crystal; theory; remark; standard reduction potential vs SHE [V]
aqueous half-reaction [Ce(OH)4(H2O)2] + H⁺ + e⁻ ⇌ [Ce(OH)3(H2O)3]; PBE0-D3(BJ)/SMD//B3LYP-D4 with no outer waters; "the same calculation in ωB97M-V/SMD missed its lab check; the method's mean absolute error on like measurements is 0.38 V"; 0.88
the aqueous half-reaction [MoF5(OH)]⁻ + H⁺ + e⁻ ⇌ [MoF5(H2O)]⁻; ωB97M-V/SMD//B3LYP-D4 with no outer waters; "this method missed its lab check; the method's mean absolute error on like measurements is 0.49 V"; 0.62
aqueous half-reaction [MoOF5(OH)]²⁻ + e⁻ ⇌ [MoOF5(OH)]³⁻; LC-ωPBE-D3(BJ)/SMD//B3LYP-D4 with no outer waters and a literature proton hydration energy; "the same calculation in ωB97M-V/SMD missed its lab check; the method's mean absolute error on like measurements is 0.44 V"; -0.93
the aqueous half-reaction [MoF3(OH)(H2O)2] + e⁻ ⇌ [MoF3(OH)(H2O)2]⁻; PBE0-D3(BJ)/SMD//B3LYP-D4 with no outer waters and a literature proton hydration energy; "the same calculation in ωB97M-V/SMD missed its lab check; the method's mean absolute error on like measurements is 0.38 V"; -0.73